Relaxed structures from a DFT study of interstitial Al at the C core of the basal 90° Shockley partial in SiC (P63mc)

They can include metastable forms and reference structures, such as a clean host or a free molecule. Learned potentials proposed many of the starting structures, and made any amorphous part.

The defect in the dipole's cell (AlC448Si448, charge +1), relaxed in r2SCAN:
897
Lattice="19.5527 -20.1928 -1.5565 17.7566 20.1928 1.5522 0 0 12.3107" pbc="T T T"
Si 8.865 -2.38 -0.074
C 17.572 -17.967 -0.014
Si 19.359 -17.345 -0.005
C 19.454 -15.454 -0.011
Si 15.937 -14.791 -0.011
Si 21.241 -14.829 -0.009
C 15.971 -12.902 -0.012
C 21.286 -12.929 -0.014
Si 14.206 -12.268 -0.011
Si 19.512 -12.289 -0.012
Si 24.858 -12.318 -0.018
C 14.205 -10.394 -0.012
C 19.523 -10.398 -0.013
C 24.869 -10.409 -0.015
Si 12.43 -9.78 -0.012
Si 17.744 -9.763 -0.012
Si 23.086 -9.761 -0.013
Si 28.435 -9.766 -0.016
C 12.412 -7.904 -0.016
C 17.723 -7.871 -0.013
C 23.077 -7.852 -0.012
C 28.44 -7.838 -0.01
Si 8.883 -7.335 -0.025
Si 14.17 -7.269 -0.016
Si 19.492 -7.241 -0.013
Si 24.858 -7.203 -0.01
Si 30.23 -7.209 -0.017
C 8.881 -5.478 -0.045
C 14.127 -5.388 -0.019
C 19.44 -5.352 -0.013
C 24.829 -5.292 -0.006
C 30.253 -5.292 -0.021
Si 5.389 -4.811 0.017
Si 10.631 -4.829 -0.027
Si 15.874 -4.74 -0.016
Si 21.205 -4.708 -0.014
Si 32.07 -4.692 -0.011
Si 26.616 -4.622 0.029
C 10.609 -2.961 -0.037
C 15.772 -2.848 -0.017
C 21.093 -2.812 -0.017
C 32.149 -2.786 -0.016
Si 3.715 -2.292 0.026
Si 13.983 -2.238 -0.022
Si 19.275 -2.197 -0.014
Si 24.644 -2.118 0.008
Si 30.363 -2.108 -0.029
C 3.685 -0.396 0.048
C 13.769 -0.351 -0.024
C 19.072 -0.311 -0.012
C 35.971 -0.309 -0.003
C 5.446 -2.912 0.054
C 26.562 -2.687 0.089
Al 7.236 0.163 0.22
Si 27.17 0.54 0.367
Si 9.462 0.158 1.427
Si 25.083 0.536 1.399
C 20.22 -17.983 1.539
C 22.121 -15.473 1.531
C 16.805 -15.431 1.527
Si 23.924 -14.86 1.529
Si 18.581 -14.807 1.528
C 23.959 -12.951 1.522
C 13.328 -12.876 1.528
C 18.624 -12.913 1.526
Si 16.856 -12.277 1.526
Si 22.181 -12.3 1.525
C 11.55 -10.402 1.528
C 16.861 -10.395 1.525
C 22.193 -10.402 1.526
C 27.541 -10.418 1.522
Si 9.774 -9.798 1.528
Si 15.084 -9.768 1.526
Si 20.41 -9.764 1.526
Si 25.762 -9.761 1.525
C 9.764 -7.931 1.52
C 15.063 -7.884 1.522
C 20.393 -7.865 1.526
C 25.761 -7.84 1.528
Si 11.526 -7.306 1.522
Si 16.825 -7.252 1.525
Si 22.169 -7.229 1.527
Si 27.547 -7.193 1.533
C 6.242 -5.466 1.542
C 11.501 -5.437 1.517
C 16.773 -5.366 1.523
C 22.121 -5.335 1.527
C 27.553 -5.273 1.545
Si 8.018 -4.899 1.499
Si 13.242 -4.774 1.521
Si 18.529 -4.724 1.524
Si 23.893 -4.679 1.53
Si 29.377 -4.659 1.532
C 8.05 -3.074 1.457
C 13.168 -2.884 1.523
C 18.416 -2.831 1.523
C 23.779 -2.785 1.531
C 29.446 -2.761 1.532
Si 11.397 -2.3 1.515
Si 16.613 -2.213 1.525
Si 21.945 -2.176 1.526
Si 33.097 -2.175 1.529
C 16.395 -0.327 1.534
C 21.704 -0.293 1.523
C 33.338 -0.282 1.502
Si 14.57 0.289 1.545
Si 19.909 0.329 1.53
Si 35.132 0.334 1.53
Si 29.916 0.396 1.524
C 8.976 2.071 1.478
C 14.402 2.183 1.535
C 19.739 2.222 1.533
C 24.916 2.388 1.548
Si 10.789 2.756 1.518
Si 16.175 2.824 1.534
Si 21.481 2.867 1.534
Si 31.853 2.897 1.543
C 5.256 4.671 1.535
C 10.702 4.655 1.528
C 16.084 4.715 1.536
C 21.407 4.752 1.543
C 31.921 4.783 1.543
Si 7.067 5.29 1.521
Si 12.491 5.319 1.532
Si 17.853 5.358 1.539
Si 28.429 5.464 1.548
C 7.084 7.21 1.526
C 12.452 7.227 1.536
C 17.807 7.253 1.542
C 23.125 7.286 1.549
C 28.429 7.329 1.544
Si 10.664 7.854 1.538
Si 16.023 7.873 1.541
Si 21.348 7.889 1.545
C 10.66 9.768 1.54
C 16.009 9.766 1.544
C 21.33 9.767 1.546
C 26.646 9.785 1.544
Si 14.232 10.403 1.544
Si 19.559 10.395 1.546
Si 24.87 10.391 1.546
C 14.246 12.308 1.547
C 19.565 12.287 1.549
C 24.866 12.261 1.547
Si 16.033 12.926 1.548
Si 22.027 -17.364 1.551
C 2.846 -2.882 1.568
Si 6.375 -2.361 1.607
Si 27.655 -2.094 1.605
C 11.215 -0.41 1.555
C 1.26 -0.325 1.581
Si 3.034 0.297 1.619
C 3.338 2.177 1.559
C 30.081 2.29 1.558
Si 5.17 2.777 1.578
Si 26.665 2.995 1.599
C 26.67 4.851 1.573
Si 23.156 5.407 1.55
Si 26.654 7.923 1.551
Si 21.34 12.896 1.551
C 16.081 14.821 1.552
C 21.37 14.782 1.556
Si 17.873 15.44 1.556
C 17.976 17.339 1.563
Si 16.226 17.987 1.556
C 28.149 -0.24 1.737
C 6.88 -0.577 1.983
C 8.363 -0.587 2.694
Si 8.829 -2.403 2.983
Si 24.686 -2.122 3.04
C 24.419 -0.238 2.996
C 30.806 -0.25 3.015
Si 22.566 0.36 3.041
Si 7.95 2.719 3.016
C 7.964 4.635 3.04
C 17.565 -17.963 3.067
Si 19.354 -17.338 3.073
C 19.451 -15.448 3.068
Si 15.947 -14.777 3.066
Si 21.239 -14.823 3.069
C 15.978 -12.893 3.066
C 21.284 -12.924 3.065
Si 14.209 -12.27 3.068
Si 19.511 -12.287 3.066
Si 24.86 -12.317 3.06
C 14.207 -10.396 3.066
C 19.522 -10.397 3.065
C 24.869 -10.408 3.063
Si 12.432 -9.785 3.064
Si 17.742 -9.764 3.065
Si 23.086 -9.761 3.065
Si 28.434 -9.766 3.064
C 12.416 -7.913 3.058
C 17.721 -7.872 3.064
C 23.077 -7.852 3.065
C 28.439 -7.838 3.073
Si 8.884 -7.345 3.063
Si 14.173 -7.276 3.061
Si 19.49 -7.242 3.064
Si 24.858 -7.204 3.066
Si 30.23 -7.209 3.075
C 8.881 -5.49 3.051
C 14.132 -5.398 3.057
C 19.437 -5.353 3.064
C 24.832 -5.295 3.066
C 30.255 -5.293 3.083
Si 5.397 -4.827 3.092
Si 10.623 -4.836 3.055
Si 15.876 -4.742 3.063
Si 21.202 -4.71 3.064
Si 32.076 -4.699 3.075
Si 26.619 -4.624 3.073
C 5.472 -2.95 3.124
C 10.594 -2.949 3.058
C 15.776 -2.849 3.064
C 21.086 -2.818 3.063
C 32.168 -2.804 3.079
C 26.571 -2.692 3.076
Si 3.767 -2.261 3.098
Si 13.987 -2.246 3.07
Si 19.271 -2.199 3.062
Si 30.4 -2.113 3.069
C 3.969 -0.358 3.094
C 13.726 -0.361 3.119
C 19.058 -0.314 3.057
C 35.961 -0.305 3.086
Si 0.449 0.318 3.115
Si 17.261 0.313 3.063
Si 32.545 0.362 3.053
C 6.073 2.126 3.084
C 11.684 2.12 3.081
C 17.088 2.207 3.067
C 22.365 2.247 3.075
C 32.705 2.256 3.076
C 27.527 2.381 3.146
Si 13.479 2.787 3.077
Si 18.842 2.845 3.069
Si 24.079 2.932 3.098
Si 34.477 2.873 3.077
Si 29.275 3.003 3.092
C 13.392 4.684 3.073
C 18.754 4.733 3.076
C 24.038 4.804 3.1
C 29.302 4.856 3.083
Si 9.773 5.278 3.066
Si 15.174 5.339 3.076
Si 20.513 5.376 3.08
Si 25.789 5.449 3.107
Si 31.07 5.442 3.082
C 9.765 7.203 3.073
C 15.131 7.241 3.079
C 20.471 7.265 3.083
C 25.775 7.316 3.093
Si 7.985 7.855 3.071
Si 13.342 7.862 3.079
Si 18.691 7.88 3.081
Si 23.999 7.908 3.088
Si 29.312 7.926 3.083
C 13.334 9.767 3.082
C 18.674 9.766 3.084
C 23.985 9.775 3.085
Si 11.555 10.417 3.08
Si 16.9 10.399 3.083
Si 22.211 10.39 3.086
C 11.565 12.34 3.084
C 16.912 12.296 3.086
C 22.211 12.269 3.088
Si 13.361 12.949 3.084
Si 18.692 12.912 3.089
Si 23.984 12.863 3.088
C 13.4 14.849 3.086
C 18.735 14.802 3.095
Si 20.516 15.414 3.102
Si 15.207 15.463 3.091
C 15.308 17.362 3.093
Si 18.868 17.967 3.113
Si 5.783 0.233 3.193
Si 11.867 0.221 3.166
Si 27.87 0.567 3.44
Si 8.349 0.194 4.409
Si 29.958 0.544 4.471
C 8.808 2.072 4.538
C 20.225 -17.98 4.607
Si 22.033 -17.361 4.61
C 22.122 -15.468 4.605
C 16.802 -15.431 4.606
Si 23.923 -14.851 4.601
Si 18.58 -14.806 4.607
C 13.326 -12.884 4.607
C 18.624 -12.912 4.606
C 23.957 -12.945 4.6
Si 16.856 -12.277 4.606
Si 22.18 -12.298 4.603
C 11.553 -10.404 4.605
C 16.861 -10.394 4.605
C 22.193 -10.4 4.604
C 27.54 -10.418 4.601
Si 9.776 -9.806 4.606
Si 15.084 -9.768 4.605
Si 20.41 -9.762 4.604
Si 25.762 -9.759 4.602
C 9.768 -7.945 4.599
C 15.062 -7.885 4.602
C 20.394 -7.863 4.603
C 25.76 -7.837 4.606
Si 11.53 -7.32 4.596
Si 16.825 -7.253 4.603
Si 22.171 -7.226 4.604
Si 27.542 -7.183 4.612
C 6.25 -5.465 4.622
C 11.51 -5.457 4.588
C 16.774 -5.368 4.602
C 22.128 -5.329 4.603
C 27.531 -5.249 4.624
Si 8.018 -4.88 4.588
Si 13.252 -4.794 4.601
Si 18.53 -4.726 4.603
Si 23.905 -4.672 4.603
Si 29.332 -4.608 4.608
C 8.053 -3.023 4.554
C 2.872 -2.868 4.636
C 13.191 -2.912 4.604
C 18.421 -2.833 4.602
C 23.814 -2.769 4.594
C 29.328 -2.634 4.604
Si 11.423 -2.369 4.626
Si 16.624 -2.215 4.603
Si 21.957 -2.174 4.595
Si 33.107 -2.176 4.611
C 1.344 -0.322 4.641
C 16.433 -0.328 4.603
C 21.707 -0.294 4.569
C 33.336 -0.282 4.609
Si 14.632 0.291 4.612
Si 19.91 0.329 4.585
Si 35.127 0.338 4.622
Si 25.123 0.387 4.596
C 3.368 2.181 4.638
C 14.423 2.184 4.604
C 19.736 2.221 4.605
C 24.963 2.286 4.63
C 30.138 2.394 4.62
Si 10.705 2.684 4.599
Si 5.204 2.778 4.644
Si 16.186 2.829 4.606
Si 21.476 2.867 4.61
Si 31.887 2.941 4.617
C 10.668 4.618 4.606
C 5.262 4.68 4.624
C 16.088 4.718 4.612
C 21.405 4.753 4.618
C 26.667 4.838 4.649
C 31.941 4.813 4.618
Si 7.072 5.29 4.602
Si 12.469 5.298 4.61
Si 17.856 5.36 4.615
Si 23.15 5.419 4.626
Si 28.429 5.453 4.631
C 7.086 7.214 4.609
C 12.444 7.216 4.614
C 17.808 7.254 4.619
C 23.121 7.294 4.626
C 28.43 7.321 4.625
Si 10.661 7.854 4.613
Si 16.023 7.873 4.617
Si 21.346 7.892 4.623
Si 26.655 7.92 4.629
C 10.66 9.769 4.617
C 16.009 9.767 4.62
C 21.329 9.768 4.624
C 26.647 9.78 4.621
Si 14.232 10.405 4.62
Si 19.559 10.396 4.623
Si 24.87 10.386 4.625
C 14.246 12.31 4.623
C 19.566 12.285 4.627
C 24.866 12.255 4.625
Si 16.034 12.928 4.625
Si 21.341 12.892 4.629
C 16.081 14.822 4.629
C 21.376 14.774 4.636
Si 17.873 15.444 4.636
C 17.974 17.342 4.646
Si 16.225 17.99 4.638
Si 6.372 -2.302 4.654
Si 27.377 -2.066 4.671
Si 3.171 0.289 4.665
Si 26.671 2.977 4.674
C 11.036 -0.538 4.817
C 6.583 -0.401 4.763
C 26.896 -0.234 4.797
C 9.5 -0.563 5.591
Si 8.98 -2.395 6.016
C 17.571 -17.965 6.139
Si 19.36 -17.34 6.141
C 19.454 -15.45 6.145
Si 15.937 -14.791 6.144
Si 21.24 -14.827 6.143
C 15.972 -12.902 6.144
C 21.286 -12.927 6.145
Si 14.207 -12.269 6.145
Si 19.512 -12.288 6.144
Si 24.86 -12.315 6.137
C 14.207 -10.396 6.144
C 19.522 -10.398 6.143
C 24.869 -10.407 6.141
Si 12.431 -9.785 6.145
Si 17.743 -9.763 6.143
Si 23.086 -9.76 6.142
Si 28.435 -9.764 6.139
C 12.414 -7.912 6.142
C 17.722 -7.872 6.142
C 23.077 -7.851 6.143
C 28.439 -7.837 6.146
Si 8.884 -7.354 6.136
Si 14.173 -7.277 6.144
Si 19.491 -7.241 6.142
Si 24.858 -7.203 6.145
Si 30.23 -7.208 6.138
C 8.89 -5.506 6.118
C 14.134 -5.4 6.144
C 19.44 -5.352 6.141
C 24.829 -5.291 6.149
C 30.252 -5.292 6.134
Si 10.648 -4.889 6.145
Si 15.88 -4.745 6.143
Si 21.206 -4.708 6.141
Si 32.069 -4.692 6.144
C 15.788 -2.854 6.144
C 21.096 -2.813 6.137
C 32.146 -2.786 6.139
Si 14.007 -2.249 6.144
Si 19.28 -2.198 6.138
Si 30.361 -2.108 6.126
C 13.827 -0.359 6.149
C 19.085 -0.312 6.135
C 24.239 -0.263 6.099
C 35.987 -0.305 6.145
C 30.624 -0.216 6.078
Si 17.283 0.314 6.139
Si 22.498 0.35 6.122
Si 32.472 0.373 6.123
C 11.72 2.125 6.122
C 17.095 2.208 6.144
C 22.355 2.246 6.146
Si 7.975 2.716 6.119
Si 13.497 2.802 6.134
Si 18.847 2.845 6.147
C 7.972 4.636 6.138
C 13.401 4.694 6.146
Si 9.775 5.284 6.142
Si 15.18 5.344 6.149
C 9.767 7.209 6.149
Si 7.985 7.857 6.15
Si 5.402 -4.812 6.158
Si 26.616 -4.622 6.184
C 10.662 -3.058 6.151
C 5.483 -2.919 6.179
C 26.562 -2.687 6.244
Si 3.776 -2.246 6.179
Si 24.644 -2.118 6.163
C 4.038 -0.351 6.23
Si 12.033 0.23 6.18
Si 0.472 0.32 6.16
C 6.109 2.138 6.202
C 32.691 2.259 6.155
C 27.516 2.356 6.225
Si 24.072 2.936 6.151
Si 34.471 2.872 6.157
Si 29.267 2.951 6.175
C 18.757 4.733 6.153
C 24.035 4.806 6.158
C 29.296 4.824 6.169
Si 20.515 5.375 6.157
Si 25.788 5.447 6.181
Si 31.064 5.43 6.16
C 15.134 7.244 6.155
C 20.472 7.264 6.161
C 25.775 7.314 6.17
Si 13.345 7.863 6.151
Si 18.693 7.88 6.159
Si 23.999 7.905 6.166
Si 29.313 7.926 6.161
C 13.337 9.766 6.156
C 18.675 9.767 6.161
C 23.986 9.772 6.164
Si 11.558 10.414 6.157
Si 16.901 10.4 6.16
Si 22.213 10.389 6.164
C 11.57 12.329 6.162
C 16.914 12.298 6.163
C 22.214 12.269 6.166
Si 13.363 12.947 6.164
Si 18.695 12.915 6.166
Si 23.989 12.862 6.167
C 13.406 14.845 6.168
C 18.742 14.806 6.171
Si 20.526 15.425 6.175
Si 15.209 15.462 6.169
C 15.312 17.36 6.173
Si 18.892 17.973 6.183
Si 5.927 0.245 6.324
Si 27.169 0.54 6.522
Si 9.479 0.185 7.401
Si 8.024 -4.879 7.636
C 8.067 -3.03 7.559
C 33.333 -0.281 7.65
Si 25.082 0.536 7.555
C 9.009 2.075 7.588
C 20.223 -17.987 7.686
C 22.124 -15.479 7.69
C 16.805 -15.432 7.682
Si 18.581 -14.807 7.683
Si 23.919 -14.845 7.67
C 13.328 -12.877 7.684
C 18.624 -12.913 7.682
C 23.956 -12.944 7.678
Si 16.856 -12.278 7.682
Si 22.178 -12.297 7.682
C 11.551 -10.403 7.686
C 16.861 -10.395 7.682
C 22.193 -10.4 7.682
C 27.542 -10.416 7.679
Si 9.774 -9.801 7.688
Si 15.085 -9.77 7.683
Si 20.409 -9.763 7.682
Si 25.763 -9.76 7.68
C 9.764 -7.935 7.683
C 15.064 -7.886 7.683
C 20.393 -7.865 7.682
C 25.761 -7.839 7.683
Si 11.531 -7.319 7.688
Si 16.827 -7.253 7.682
Si 22.169 -7.229 7.682
Si 27.547 -7.192 7.689
C 6.25 -5.457 7.691
C 11.512 -5.459 7.691
C 16.778 -5.369 7.681
C 22.121 -5.335 7.682
C 27.553 -5.273 7.7
Si 13.247 -4.781 7.682
Si 18.533 -4.726 7.68
Si 23.893 -4.679 7.685
Si 29.377 -4.659 7.687
C 2.858 -2.879 7.698
C 13.183 -2.89 7.685
C 18.428 -2.834 7.679
C 23.78 -2.785 7.687
C 29.445 -2.761 7.687
Si 6.378 -2.354 7.726
Si 11.416 -2.305 7.676
Si 16.632 -2.214 7.681
Si 21.946 -2.176 7.682
Si 33.096 -2.175 7.68
C 11.247 -0.41 7.705
C 1.305 -0.322 7.697
C 16.449 -0.327 7.679
C 21.705 -0.294 7.679
Si 3.113 0.295 7.7
Si 14.655 0.297 7.683
Si 19.912 0.329 7.684
Si 35.125 0.336 7.667
Si 29.914 0.396 7.679
C 3.357 2.188 7.704
C 14.427 2.191 7.675
C 19.739 2.222 7.688
C 30.08 2.29 7.713
C 24.915 2.388 7.704
Si 5.195 2.798 7.703
Si 10.799 2.767 7.655
Si 16.189 2.833 7.681
Si 21.482 2.867 7.689
Si 31.852 2.898 7.699
C 5.257 4.693 7.699
C 10.71 4.666 7.677
C 16.091 4.722 7.688
C 21.407 4.752 7.698
C 31.921 4.783 7.699
C 26.669 4.851 7.729
Si 7.075 5.292 7.678
Si 12.494 5.326 7.685
Si 17.858 5.362 7.691
Si 23.156 5.406 7.706
Si 28.429 5.463 7.704
C 7.086 7.215 7.689
C 12.455 7.233 7.692
C 17.81 7.256 7.696
C 23.125 7.286 7.705
C 28.43 7.328 7.7
Si 10.665 7.857 7.689
Si 16.026 7.876 7.694
Si 21.349 7.889 7.701
Si 26.655 7.92 7.707
C 10.661 9.771 7.695
C 16.01 9.768 7.697
C 21.331 9.766 7.702
C 26.646 9.781 7.701
Si 14.232 10.405 7.696
Si 19.56 10.396 7.701
Si 24.869 10.384 7.703
C 14.247 12.309 7.701
C 19.569 12.287 7.704
C 24.866 12.252 7.704
Si 16.034 12.927 7.703
Si 21.344 12.896 7.705
C 16.083 14.821 7.706
C 21.382 14.78 7.709
Si 17.875 15.444 7.708
C 17.98 17.341 7.712
Si 16.232 17.991 7.707
Si 27.655 -2.094 7.761
Si 26.665 2.995 7.755
C 28.148 -0.24 7.893
C 6.793 -0.516 7.975
C 8.436 -0.543 8.753
Si 8.805 -2.373 9.105
C 17.567 -17.967 9.22
Si 19.355 -17.344 9.223
C 19.451 -15.453 9.223
Si 15.947 -14.778 9.222
Si 21.237 -14.827 9.223
C 15.978 -12.894 9.222
C 21.284 -12.928 9.22
Si 14.209 -12.271 9.224
Si 19.51 -12.289 9.222
Si 24.86 -12.319 9.216
C 14.208 -10.397 9.223
C 19.522 -10.398 9.221
C 24.87 -10.41 9.219
Si 12.433 -9.785 9.225
Si 17.743 -9.765 9.221
Si 23.086 -9.762 9.22
Si 28.435 -9.764 9.22
C 12.418 -7.914 9.223
C 17.722 -7.873 9.221
C 23.078 -7.852 9.221
C 28.439 -7.837 9.229
Si 8.879 -7.328 9.218
Si 14.174 -7.272 9.221
Si 19.491 -7.242 9.221
Si 24.859 -7.204 9.222
Si 30.231 -7.208 9.23
C 8.87 -5.463 9.203
C 14.135 -5.393 9.22
C 19.439 -5.353 9.221
C 24.832 -5.295 9.222
C 30.255 -5.293 9.239
Si 5.39 -4.825 9.235
Si 10.617 -4.823 9.209
Si 15.881 -4.741 9.22
Si 21.204 -4.71 9.221
Si 32.077 -4.699 9.229
Si 26.619 -4.624 9.229
C 5.457 -2.95 9.244
C 10.569 -2.938 9.197
C 15.789 -2.849 9.22
C 21.089 -2.818 9.22
C 32.168 -2.804 9.233
C 26.57 -2.692 9.232
Si 3.749 -2.261 9.227
Si 14.008 -2.234 9.218
Si 19.276 -2.199 9.221
Si 24.685 -2.122 9.196
Si 30.4 -2.113 9.224
C 3.926 -0.356 9.227
C 13.832 -0.345 9.219
C 19.067 -0.314 9.217
C 35.946 -0.306 9.215
C 24.417 -0.238 9.152
C 30.807 -0.25 9.169
Si 0.422 0.316 9.211
Si 12.037 0.265 9.206
Si 17.276 0.315 9.223
Si 22.564 0.36 9.198
Si 32.546 0.361 9.205
C 6.106 2.132 9.231
C 11.746 2.16 9.198
C 17.091 2.209 9.223
C 22.363 2.247 9.231
C 32.705 2.256 9.231
Si 8.019 2.663 9.152
Si 2.48 2.822 9.226
Si 13.516 2.815 9.215
Si 18.844 2.847 9.225
Si 34.477 2.872 9.23
Si 29.275 3.003 9.248
C 7.986 4.607 9.198
C 13.414 4.706 9.223
C 18.756 4.734 9.231
C 29.302 4.855 9.239
Si 9.787 5.285 9.213
Si 15.188 5.351 9.228
Si 20.514 5.377 9.235
Si 31.07 5.442 9.238
C 9.768 7.208 9.226
C 15.138 7.25 9.233
C 20.472 7.265 9.239
C 25.775 7.316 9.25
Si 7.988 7.86 9.225
Si 13.349 7.87 9.231
Si 18.693 7.881 9.236
Si 23.999 7.907 9.245
Si 29.312 7.926 9.24
C 13.336 9.772 9.235
C 18.674 9.767 9.238
C 23.986 9.774 9.243
Si 11.556 10.419 9.235
Si 16.901 10.4 9.238
Si 22.213 10.391 9.241
C 11.564 12.341 9.239
C 16.913 12.297 9.241
C 22.214 12.271 9.243
Si 13.361 12.949 9.239
Si 18.693 12.913 9.242
Si 23.988 12.867 9.241
C 13.4 14.849 9.24
C 18.739 14.802 9.245
Si 20.521 15.418 9.246
Si 15.206 15.463 9.242
C 15.305 17.361 9.241
Si 18.882 17.97 9.247
Si 5.789 0.247 9.3
C 27.527 2.38 9.302
Si 24.078 2.932 9.254
C 24.038 4.804 9.256
Si 25.788 5.449 9.263
Si 27.87 0.567 9.596
Si 9.278 0.175 10.525
Si 29.961 0.543 10.627
C 11.501 -5.434 10.745
Si 8 -4.84 10.737
C 8.002 -2.96 10.698
C 13.159 -2.875 10.744
Si 11.383 -2.276 10.727
C 11.155 -0.389 10.672
C 21.705 -0.294 10.729
Si 2.96 0.248 10.703
Si 19.907 0.329 10.748
C 8.987 2.077 10.681
Si 5.22 2.834 10.723
Si 10.805 2.758 10.731
Si 7.088 5.284 10.738
C 20.223 -17.991 10.76
Si 22.022 -17.369 10.778
C 22.122 -15.48 10.757
C 16.803 -15.434 10.761
Si 23.918 -14.854 10.761
Si 18.58 -14.81 10.762
C 23.956 -12.95 10.755
C 13.324 -12.883 10.763
C 18.624 -12.915 10.761
Si 16.856 -12.278 10.762
Si 22.179 -12.299 10.758
C 11.551 -10.401 10.762
C 16.861 -10.395 10.761
C 22.193 -10.402 10.759
C 27.541 -10.42 10.755
Si 9.775 -9.798 10.761
Si 15.085 -9.767 10.761
Si 20.41 -9.763 10.76
Si 25.763 -9.76 10.758
C 9.766 -7.932 10.752
C 15.064 -7.883 10.76
C 20.395 -7.863 10.759
C 25.76 -7.838 10.761
Si 11.527 -7.304 10.753
Si 16.826 -7.252 10.759
Si 22.171 -7.226 10.76
Si 27.542 -7.183 10.767
C 6.239 -5.446 10.778
C 16.776 -5.367 10.759
C 22.128 -5.329 10.76
C 27.531 -5.25 10.779
Si 13.239 -4.767 10.751
Si 18.531 -4.725 10.759
Si 23.905 -4.672 10.759
Si 29.332 -4.608 10.764
C 2.851 -2.879 10.774
C 18.422 -2.833 10.76
C 23.813 -2.769 10.75
C 29.329 -2.633 10.76
Si 6.271 -2.312 10.803
Si 16.625 -2.212 10.76
Si 21.957 -2.174 10.752
Si 33.108 -2.177 10.764
Si 27.377 -2.066 10.827
C 1.22 -0.341 10.758
C 16.436 -0.325 10.765
C 33.338 -0.284 10.762
Si 14.638 0.298 10.763
Si 35.128 0.334 10.77
Si 25.123 0.387 10.752
C 3.378 2.143 10.797
C 14.426 2.193 10.761
C 19.734 2.222 10.764
C 24.963 2.286 10.785
C 30.139 2.393 10.776
Si 16.189 2.833 10.764
Si 21.474 2.867 10.767
Si 31.887 2.94 10.772
Si 26.671 2.977 10.83
C 5.263 4.698 10.773
C 10.707 4.659 10.754
C 16.092 4.722 10.768
C 21.404 4.753 10.774
C 26.667 4.838 10.805
C 31.941 4.812 10.774
Si 12.496 5.325 10.762
Si 17.859 5.362 10.771
Si 23.149 5.42 10.782
Si 28.428 5.453 10.787
C 7.09 7.206 10.762
C 12.454 7.232 10.769
C 17.81 7.256 10.774
C 23.121 7.294 10.782
C 28.429 7.322 10.781
Si 10.666 7.857 10.765
Si 16.027 7.876 10.773
Si 21.346 7.893 10.779
Si 26.654 7.921 10.786
C 10.661 9.771 10.773
C 16.01 9.769 10.776
C 21.329 9.77 10.78
C 26.645 9.782 10.779
Si 14.232 10.406 10.775
Si 19.558 10.396 10.779
Si 24.87 10.391 10.781
C 14.246 12.311 10.778
C 19.565 12.285 10.782
C 24.864 12.264 10.782
Si 16.033 12.927 10.779
Si 21.34 12.892 10.782
C 16.079 14.821 10.782
C 21.372 14.772 10.784
Si 17.871 15.44 10.781
C 17.97 17.338 10.782
Si 16.22 17.987 10.78
C 6.25 -0.444 10.918
C 26.896 -0.234 10.953
Si 5.102 0.509 11.859
C 8.891 -0.546 12.15
C 30.629 -0.216 12.234
Si 8.102 2.727 12.242
C 24.24 -0.263 12.255
Si 0.441 0.313 12.332
Si 11.958 0.253 12.27
Si 17.262 0.314 12.307
Si 22.499 0.351 12.279
Si 32.478 0.372 12.28
C 6.06 2.079 12.323
C 11.72 2.149 12.285
C 17.087 2.208 12.307
C 22.355 2.247 12.302
C 32.693 2.257 12.31
Si 13.502 2.804 12.298
Si 18.842 2.844 12.306
Si 24.072 2.936 12.307
Si 34.473 2.868 12.313
Si 29.268 2.951 12.33
C 7.978 4.617 12.281
C 13.405 4.698 12.303
C 18.755 4.732 12.311
C 24.035 4.806 12.314
C 29.295 4.825 12.324
Si 9.797 5.289 12.295
Si 15.183 5.346 12.306
Si 20.513 5.375 12.314
Si 25.788 5.447 12.337
Si 31.063 5.431 12.315
C 9.767 7.207 12.305
C 15.136 7.245 12.31
C 20.471 7.264 12.317
C 25.774 7.315 12.326
Si 7.985 7.856 12.303
Si 13.348 7.867 12.31
Si 18.692 7.88 12.315
Si 23.999 7.908 12.322
Si 29.312 7.928 12.317
C 13.338 9.768 12.314
C 18.674 9.766 12.317
C 23.985 9.776 12.319
Si 11.558 10.414 12.313
Si 16.9 10.399 12.317
Si 22.213 10.392 12.319
C 11.57 12.329 12.318
C 16.911 12.297 12.319
C 22.213 12.274 12.322
Si 13.363 12.946 12.319
Si 18.691 12.913 12.321
Si 23.986 12.875 12.323
C 13.406 14.845 12.323
C 18.734 14.804 12.324
Si 20.518 15.414 12.322
Si 15.21 15.461 12.323
C 15.314 17.361 12.325
Si 18.86 17.948 12.324
C 27.517 2.356 12.38
